Computed values

r2SCAN meta-GGA run on Ir3LaSi2 in P6/mmm finished: Bader volume averaged over La sites = 19.5 Å³, Bader volume averaged over Ir sites = 20.4 Å³, Bader volume averaged over Si sites = 10.1 Å³
r2SCAN meta-GGA run on FGaO in Fddd finished: Bader volume averaged over Ga sites = 7.1 Å³, Bader volume averaged over O sites = 11.0 Å³, Bader volume averaged over F sites = 11.2 Å³